First-principles data

formula & system & theory & remark & result \\
\hline
unsupported 6-cation-layer slab model of the rutile (P42/mnm) TiO$_2$ (110) surface & p(2×1), clean surfaces, 1 Ce on Ti sites per 38 Å², dopants in the top cation layer & r2SCAN on r2SCAN+rVV10 geometries & not checked against measurements & solution energy (taking up fluorite CeO2 and giving off rutile TiO2) 1.417 eV per Ce; change on doping in the vacuum-level step (face near the dopants minus far face) -1.78 eV \\
substrate-free ZrO$_2$ film with a thickness of 6 cation layers, cut parallel to the (001) plane of the polar Pca21 crystal & Ce-doped in the outermost cation plane of the negative polar face, 1 Zr replaced per 1×2 cell of 53 Å², 2 H⁺ per cell added to that face and 2 OH⁻ to the positive face, polar axis c & LDA on r2SCAN+rVV10 geometries & not checked against measurements & solution energy (taking up fluorite CeO2 and giving off monoclinic ZrO2) -0.354 eV per Ce \\